DFT results

oxygen vacancy with incorporated nitrogen near the interface between amorphous Al2O3 and the amorphous InGaZnO4 beneath it, 1.6 Å into the a-InGaZnO4 from interface 2 / r2SCAN meta-GGA (remark: one site in one model; includes a wider rearrangement of the stack; a lower structure may be missing; an unsure charge correction; not checked against measurements) / passivation reaction energy (negative if exothermic) exchanging atoms with N2 molecules (Fermi level at mid-gap of amorphous InGaZnO4) 0.75 eV / passivation reaction energy (negative if exothermic) from NH3, releasing 3/2 H2 (Fermi level at mid-gap of amorphous InGaZnO4) 1.74 eV